HSE06 on r2SCAN geometries predicts that an O atom (bonded to 3 In; 3.22 Å from the defect) at an O vacancy holding two H (charge +2; as one H on metal and a hydroxyl; the missing O was bonded to 3 In and 1 Zn; nearest metals Zn at 1.8 Å, In at 2.2 Å, In at 2.3 Å, In at 2.8 Å and In at 3.0 Å) in amorphous In-Zn oxide (In:Zn = 1:1) (remark: such values missed their lab check; a learned potential made the glass) has a ¹⁷O QCC (C_Q) of 4.62 MHz.

r²SCAN predicts that an O atom (bonded to 3 In; 1.80 Å from the defect) at interstitial H (charge +1; as a hydroxyl; nearest metals In at 2.5 Å, In at 2.5 Å, In at 2.8 Å, In at 3.0 Å and In at 3.1 Å) in non-crystalline In-Ga oxide of metal composition In:Ga = 2:1 (remark: such values missed their lab check; a learned potential made the glass; the sign means little, as η is near 1) has a ¹⁷O QCC (C_Q) of 2.71 MHz and an asymmetry parameter of the nuclear quadrupole interaction of 1.